Computed values

At the HSE06 level, As substituting for Si at the Σ5 (210)[001] symmetric tilt grain boundary in diamond-cubic Si (charge 0, one solute atom per 0.99 nm²) (remark: not checked against measurements; a carrier is delocalized, so it depends on the cell's size) shows a ΔE_seg for the most stable segregation site, bulk Si substitutional reference (negative = attractive) of -0.10 eV.
According to LAK on r²SCAN geometries, c-Ge (Fd-3m) at a substitutional Sb doping level of 6.8×10²⁰ cm⁻³ (atomic fraction 1.56%) (periodic dopants in charge state q = 0, undoped lattice parameters from r2SCAN, w/o SOC, CB edge taken as E_c(L)) (remark: not checked against measurements) has an electron Fermi energy (E_F − E_c) from the unperturbed host band structure at the same carrier concentration of 0.374 eV and a Fermi-level DOS of the undoped crystal in the rigid-band approximation (RBA) at the same electron density n of 4.8e+21 per eV per cm³.
According to DD-r²SCAN, copper replacing lanthanum in hexagonal La2O3 in P-3m1 (most stable geometry for each charge state) (remark: not checked against measurements) has a lowest eigenvalue of the elastic dipole tensor in charge state 0 (positive for lattice expansion) of -8.9 eV, an intermediate eigenvalue of the elastic dipole tensor in charge state 0 (positive for lattice expansion) of -2.4 eV and an elastic dipole tensor, max. principal value (q = 0, > 0 for expansion) of 2.1 eV.
At the rev-vdW-DF2 level, B substituting for one Si atom at a depth of 0.6 Å in Co/Si-terminated CoSi(100) (remark: this method missed its lab check on pure metals) shows a segregation energy ΔE_seg referenced to a like site 4.4 Å beneath the surface (negative values favour this site) of 0.19 eV.
At the harmonic transition-state theory on rev-vdW-DF2 level, the reaction CF2C(O)CC(CF3)O* → CF3C(O)CC(CF)O* + F* on Cu(111) (remark: this method missed its lab check on barriers) shows a log10 of the rate constant of the forward reaction in s⁻¹ at 200 °C of 5.1, a log10 of the rate constant of the forward reaction in s⁻¹ at 300 °C of 6.5, a log10 of the rate constant of the forward reaction in s⁻¹ at 400 °C of 7.5 and a log10(k_rev/s⁻¹) at 300 °C, per site at unit coverages of 6.1.
According to PBEsol ΔSCF on HSE06 geometries, an O atom (bonded to 2 Si at 1.61 to 1.67 Å with an angle of 118°; 1.7 Å from the defect's centre; 3.0 Å into the amorphous SiO2 from the interface at the Si face (0001) of 4H-SiC) at a Si dangling bond (backed by three O) (charge 0; spin moment 1 μB; 4.6 Å into the amorphous SiO2 from the interface at the Si face (0001) of 4H-SiC) in a stack of SiO2 on the polar faces of 4H-SiC (remark: atoms' shifts narrowly missed their lab check; one small model of the interface) has an initial-state component of the O 1s CLS vs. the same atom in the defect-free cell of 0.08 eV and a final-state (screening) contribution to the O 1s binding energy shift relative to the same atom in the defect-free structure of -0.18 eV.
At the r²SCAN+rVV10 level, a single Rh adatom on bare NiSi(010), in the setting Pnma, whose b is the shortest axis (remark: this method missed its lab check on barriers; probably depends on the cell's size; the thin slab distorts; the surface is metastable, as it has a lower form) shows a hopping diffusion barrier E_hop along the lowest-barrier direction of 1.349 eV.
At the r²SCAN with HSE06 band edges level, chromium at an interstitial site in Al2MgO4 spinel in Fd-3m (remark: a lower state may be missing; less sure for a partly filled d or f shell; a charge may not be stable; the host's gap may be too narrow) shows a (0/-) defect level above the top of the valence band of 7.09 eV and a (0/-) defect level below the bottom of the conduction band of 0.10 eV.
According to rev-vdW-DF2, the bimolecular surface reaction of Al(CH3)2 and RhCl(CO)2 adsorbates to Al(CH3)2Cl and Rh(CO)2 adsorbates on the (111) face of rhodium (remark: this method missed its lab check) has an activation barrier with respect to the separately adsorbed reactants of 0.39 eV.
At the r²SCAN ΔSCF level, a Hf atom (bonded to 6 O at 1.95 to 2.74 Å and 1 F at 2.23 Å; bonded to the added F; 3.2 Å into the orthorhombic Hf0.5Zr0.5O2 from the electrode's outer plane that the polarization points away from) at F on O's site (1.9 Å into the orthorhombic Hf0.5Zr0.5O2 from the electrode's outer plane that the polarization points away from) in a stack of W(001)/o-Hf0.5Zr0.5O2/W(001) heterostructure with excess O at an areal density of 6.0 nm⁻² (remark: atoms' shifts narrowly missed their lab check; one small model of the interface; the stack has a lower, rebuilt form; the shift's zero is unsure by a few tenths of an eV; the frozen core made Hf's shifts 21% too large in test molecules) shows a core-level Hf 4f binding-energy shift (relative to the mean line 3 to 5.5 Å from the metal in the orthorhombic Hf0.5Zr0.5O2 without the defect) of -0.09 eV.
At the transition-state theory on optB88-vdW//r²SCAN+rVV10 level, the reaction Mo(cht)(CO)3 → Mo(cht)(CO)2* + CO (Mo(cht)(CO)3 = tricarbonyl(cycloheptatriene)molybdenum) at a full inhibitor layer of acetylacetone (enol) (bound by Hacac + NH2* → C5H7O2* + NH3; 3.4 per nm²) on amorphous Si3N4 with 4.3 NH2 and 4.3 NH per nm² (1.16 nm² cell, gas at 10 Pa) (remark: not checked against measurements; from a constrained structure, not a true saddle; its edge-sharing tetrahedra may be unusually reactive; one patch of a glass that a learned potential made; the slab has a lower form; with estimated vibrations) shows a log10 of the rate constant from the adsorbed state in s⁻¹ at 250 °C of -48.5.
According to r²SCAN on HSE06 geometries, a hafnium vacancy defect in HfO2 in Pca2_1 (charge -1, spin 1/2, about C1 symmetry, nucleus: Hf with 7 O at 2.08 to 2.29 Å, 2.97 Å from the atom with the most spin) (remark: the state is in doubt; the electron may be partly the host's own) has a N↑ − N↓ in the atom's Voronoi cell of 0.008 electrons.
At the HSE06-D3(BJ) on r²SCAN+rVV10 geometries level, one Ar atom on free-standing monolayer h-BN with a divacancy (remark: r2SCAN+rVV10 missed its lab check on the few such cases measured) shows an adsorption energy at the physisorption minimum (negative for binding) of -0.094 eV.
At the collision theory for hard spheres 5 Å across level, the gas-phase oxidative addition Ru(chd)(CO)2 + SiH4 → RuH(SiH3)(chd)(CO)2 (chd: 1,3-cyclohexadiene) (remark: not checked against measurements; no saddle was found, and the real rate may be far lower; may be far slower at low pressure) shows an upper bound on log10(k_∞/cm³ molecule⁻¹ s⁻¹) at 100 °C of -9.4, an upper bound on log10(k_∞/cm³ molecule⁻¹ s⁻¹) at 200 °C of -9.3, an upper bound on log10(k_∞/cm³ molecule⁻¹ s⁻¹) at 300 °C of -9.3 and an upper bound on log10(k_∞/cm³ molecule⁻¹ s⁻¹) at 400 °C of -9.3.
According to rev-vdW-DF2//r²SCAN+rVV10, the reaction MoCl5 → MoCl4* + Cl* at a full inhibitor layer of acetylacetone (enol) (bound by Hacac → C5H7O2* + ½ H2; 2.7 per nm²) on clean tungsten (110) surface (A = 1.48 nm² per cell) (remark: not checked against measurements; an unconfirmed saddle; other bonds change too; the inhibitors move aside, over an unknown barrier) has a transition-state energy relative to the separated reactants of -0.43 eV, a reaction barrier from the adsorbed state of 0.75 eV and an increase in TS energy caused by the inhibitor, relative to the uninhibited surface, each at its best site of 5.71 eV.
According to ωB97M-V/SMD//B3LYP-D4 with 12 explicit outer waters and a learned potential's vibrations, the aqueous conversion of [BiF(OH)(H2O)3]⁺ (square pyramidal, singlet) to [BiF(OH)(H2O)5]⁺ (pentagonal bipyramidal, singlet) (balanced by liquid water) (remark: not checked against measurements; unsure by about 10 kJ/mol) has a standard free energy change ΔG° at 25 °C of 9.0 kJ/mol.